First-principles data

In2PAs in Pmn21, orthorhombic was studied in DFT-PBE, where its lattice parameter along the a axis equals 4.293 angstrom, its cell parameter along the b axis equals 8.606 angstrom, its lattice constant c equals 6.066 angstrom, its theoretical density equals 4.973 g/cc, its nearest-neighbor distance averaged over all atoms equals 2.605 angstrom and its mean interatomic distance between indium and its 4 nearest neighbouring atoms equals 2.631 angstrom.
Within DFT-PBEsol, Co2PtCu in P2/m is found to have a mean interatomic distance between platinum and its 12 nearest neighbouring atoms of 2.574 angstrom.
Ni6MoSn in P21/m, monoclinic (superlattice period 2 + 2) was studied in PET-OMat-S (machine-learned potential), where its formation energy equals -0.13 eV per atom.
TiZr in P-6m2, hexagonal (superlattice period 3 + 3) was studied in DFT-PBEsol, where its N(E) within ~0.4 eV of EF equals 1.205 states/eV per atom.
Within DFT-PBEsol, CsKNa2Au4 in Pmmm (3 + 3 superlattice) is found to have a formation energy of -0.16 eV per atom.
Within DFT-HSE06, AlVO4 in P63mc is found to have a computed band-gap energy of 4.82 eV.
An isolated sheet of SnSiCS (two monolayers stacked with a 180° twist, tin above sulfur) was studied in PBE+D3(BJ) (remark: doubtful), where its WF equals 3.51 eV.
Within DFT-PBEsol, Ga2InAlSb4 in Pc, monoclinic (superlattice period 2 + 2) is found to have a theoretical density of 5.292 g/cc, a nearest-neighbor distance averaged over all atoms of 2.669 angstrom, a lattice parameter along the a axis of 7.232 angstrom, a cell parameter along the b axis of 8.784 angstrom, a lattice constant c of 7.590 angstrom and an interaxial angle β in the conventional cell of 90.00 degrees.
Within rSCAN, an isolated sheet of CdSiSeTe2 (remark: doubtful: it includes the strain energy of another functional's geometry) is found to have a formation energy of -0.10 eV per atom.
CdLaLiSb2 in Pmmm, orthorhombic was studied in PET-OMAD-S (machine-learned potential), where its volume equals 25.4 Å³ per atom.
Within DFT (LDA), HfTiO4 in P2/c (2 + 2 superlattice) is found to have a volume of 12.3 Å³ per atom.
CsGeI2Br in Pmmm, orthorhombic was studied in PET-OMat-S (machine-learned potential), where its volume equals 40.8 Å³ per atom.